Computed values

Compound, Case, Functional, Remark, Result
"silicon (100)-(2×1) whose dimers each hold one OH and one hydrogen, with all OH on the same side of the row", "etch step (*Si)2(*SiH)Si(OH) + HF(g) + H2O(g) → (*Si)2(*SiH)SiF + H2O(g) + H2O(g) (HF replacing OH, with H2O as the proton's relay), 1.18 nm² supercell", transition-state theory on rev-vdW-DF2//r2SCAN+rVV10, r2SCAN+rVV10 missed its lab check on barriers; a higher saddle may lie on the way; the products lie above the transition state, "log10 k (k in s⁻¹) at 25 °C, starting from the adsorbed state -0.3; log10 k (k in s⁻¹) at 250 °C, starting from the adsorbed state 4.7; log10 k (k in s⁻¹) at 600 °C, starting from the adsorbed state 7.3"
"hydroxylated monoclinic ZrO2(001), with 7.5 bridging OH per nm²", "reaction O-H* + HfCp(NMe2)3 → O-Hf(C5H5)(NMe2)2* + HNMe2 (first ligand exchange), cell area 1.07 nm²", transition-state theory on r2SCAN+rVV10, this method missed its lab check on barriers; crowded by its periodic images, "log10 k for the surface reaction of the adsorbed reactant (k in s⁻¹, 100 °C) 9.8; log10 k for the surface reaction of the adsorbed reactant (k in s⁻¹, 200 °C) 10.2; log10 k for the surface reaction of the adsorbed reactant (k in s⁻¹, 300 °C) 10.5; log10 k for the surface reaction of the adsorbed reactant (k in s⁻¹, 400 °C) 10.7"